{"compound": "bixbyite gadolinium oxide", "method": "DFT-r2SCAN", "max. atomic moment [μ_B]": 6.86, "saturation magnetization [T]": 0.00, "min(E_non-FM) − EFM [meV per magnetic atom]": -5}
{"compound": "AcMnO3", "space_group": "Imma, orthorhombic", "method": "r2SCAN+U", "max. atomic moment [μ_B]": 3.54, "saturation magnetization [T]": 0.74, "magnitude of the spin polarization at the Fermi level [%]": 100, "min(E_non-FM) − EFM [meV per magnetic atom]": 118}
{"compound": "MnGeF6", "space_group": "R-3, rhombohedral", "method": "r2SCAN+rVV10", "max. atomic moment [μ_B]": 4.25, "saturation magnetization [T]": 0.00, "min(E_non-FM) − EFM [meV per magnetic atom]": -2}
{"compound": "YCoNi4", "space_group": "Pmc21", "method": "DFT-r2SCAN", "max. atomic moment [μ_B]": 1.77, "saturation magnetization [T]": 0.45, "magnitude of the spin polarization at the Fermi level [%]": 57, "min(E_non-FM) − EFM [meV per magnetic atom]": 30}
{"compound": "NiCoO2", "space_group": "R-3m, rhombohedral", "method": "DFT-r2SCAN", "max. atomic moment [μ_B]": 2.50, "saturation magnetization [T]": 0.32, "min(E_non-FM) − EFM [meV per magnetic atom]": -135}
{"compound": "EuB2O3F2", "space_group": "P321", "method": "r2SCAN+rVV10", "max. atomic moment [μ_B]": 6.82, "saturation magnetization [T]": 1.07, "min(E_non-FM) − EFM [meV per magnetic atom]": 1}
{"compound": "Na2AgHgF7", "space_group": "Imma, orthorhombic", "method": "DFT-HSE06", "max. atomic moment [μ_B]": 0.98, "saturation magnetization [T]": 0.00}
{"compound": "MnPt2Be", "space_group": "I4/mmm, tetragonal", "method": "DFT-r2SCAN", "max. atomic moment [μ_B]": 3.87, "saturation magnetization [T]": 0.00, "magnitude of the spin polarization at the Fermi level [%]": 0.0, "min(E_non-FM) − EFM [meV per magnetic atom]": -96.8}
{"compound": "Sr3NiCoO5", "space_group": "C2/c, monoclinic", "method": "r2SCAN+U", "max. atomic moment [μ_B]": 2.44, "saturation magnetization [T]": 0.00, "min(E_non-FM) − EFM [meV per magnetic atom]": -2}
{"compound": "CeRe4B4", "space_group": "P4_2/n, tetragonal", "method": "DFT-r2SCAN", "max. atomic moment [μ_B]": 0.62, "saturation magnetization [T]": 0.10, "magnitude of the spin polarization at the Fermi level [%]": 49, "min(E_non-FM) − EFM [meV per magnetic atom]": 7}
{"compound": "TiMoBr2Cl4", "space_group": "C2, monoclinic", "method": "r2SCAN+U+rVV10", "max. atomic moment [μ_B]": 2.15, "saturation magnetization [T]": 0.00, "min(E_non-FM) − EFM [meV per magnetic atom]": -3}
{"compound": "LaMnGe2", "space_group": "I-4m2, tetragonal", "method": "DFT-r2SCAN", "max. atomic moment [μ_B]": 3.75, "saturation magnetization [T]": 0.02, "magnitude of the spin polarization at the Fermi level [%]": 11, "min(E_non-FM) − EFM [meV per magnetic atom]": -118}